Sc3RhC4 (C2/m), (001)-oriented surface, Sc termination above Rh by r2SCAN -> work function Φ 3.41 eV
AlTe2 (C2/m) by r2SCAN+rVV10 -> exfoliation energy (E_exf) 14.8 meV Å⁻², E_exf per atom 71 meV per atom, exfoliation energy without layer relaxation 22.6 meV Å⁻², exfoliation energy for a more favorable stacking order 18.3 meV Å⁻²
SrMgSi (Pnma), interstitial H by r2SCAN with HSE06 band edges (remark: further charges may be stable) -> (1+/1−) CTL above the VBM 0.10 eV, (1+/1−) CTL below the CBM 0.26 eV
Zn4P6N12S (I-43m), Nd-for-Zn substitution by r2SCAN with HSE06 band edges -> number of unpaired non-4f electrons (q = +1) 0.00, number of unpaired non-4f electrons (q = 0) 1, number of unpaired non-4f electrons (q = -1) 2, number of unpaired non-4f electrons (q = -2) 1, number of unpaired non-4f electrons (q = -3) 0.00
double perovskite Sr2CuOsO6, (112)-oriented surface, a half-occupied layer of O termination above O by r2SCAN -> atom-projected moment m of the Os atoms closest to the surface 0.39 μ_B, atom-projected moment m of the Cu atoms closest to the surface 0.22 μ_B
B19 VPt, platinum–vanadium anti-site defect pair, charge: 0 by r2SCAN -> ΔE for site exchange of a nearby atom pair 2.01 eV
Cu2HgGeSe2S2 (C2), F-for-S substitution, in the growth that favours it most by r2SCAN with HSE06 band edges -> formation energy with the Fermi level at midgap 0.80 eV
In2O3 (Ia-3), diffusion of In-site Si via In vacancies, bixbyite, doubly negative by r2SCAN -> migration barrier in all three dimensions 2.04 eV, highest saddle-point energy for solute jumps 1.97 eV
Pt2SnS6 (C2/m), F-for-S substitution, site 4i at 0.33 0 0.9, in the growth that favours it most by r2SCAN+rVV10 with HSE06 band edges -> formation energy in the +1 charge state with the Fermi level at the valence band maximum 0.13 eV, formation energy in the 0 charge state with the Fermi level at the valence band maximum 1.09 eV, formation energy in the -1 charge state with the Fermi level at the valence band maximum 2.84 eV
Mn3O(PO4)3 (P2_1/m) by r2SCAN -> mean atomic volume 11.8 Å^3/atom
BaMgO2 (Cmcm), O monovacancy, site 4a at 0 0 0 by DD-RSH-CAM (remark: further charges may be stable) -> (2+/1+) CTL above the VBM 3.41 eV, (2+/1+) CTL below the CBM 2.83 eV, (1+/0) CTL above the VBM 4.47 eV, (1+/0) CTL below the CBM 1.77 eV
MgHg2CdS4 (I-42m), (110)-oriented surface, MgCdS2 termination above Hg2S2, from the bulk band edges by HSE06 -> E_vac − E_CBM 4.62 eV
PbZrO4 (I4_1/a), Pb monovacancy by r2SCAN with HSE06 band edges -> ZPL energy for hole capture by the +3 charge state 1.77 eV, relaxation energy for hole capture in charge state +3 1.72 eV
Sr3Ga2O6 (I4/mmm), interstitial H, in the growth that favours it most by r2SCAN with HSE06 band edges -> formation energy in the +1 charge state with the Fermi level at the valence band maximum -0.85 eV, formation energy in the -1 charge state with the Fermi level at the valence band maximum 3.10 eV
cubic GeTe (Fm-3m), (311)-oriented surface, a half-occupied layer of Ge termination above Te, from the bulk band edges by r2SCAN+rVV10 -> E_vac − E_CBM 4.34 eV; vs experimental value: GeTe (R3m): electron affinity = 4.2 eV (2e+20 carriers per cm³, from Al-Al2O3-GeTe junction, tunnelling)
HfSe3 (P2_1/m) by r2SCAN+rVV10 -> E_hull 0.0 meV per atom, E_coh per atom 4.87 eV atom⁻¹, mass per unit volume 7.30 g/cm³, energy of formation including the spin-orbit interaction -1.169 eV atom⁻¹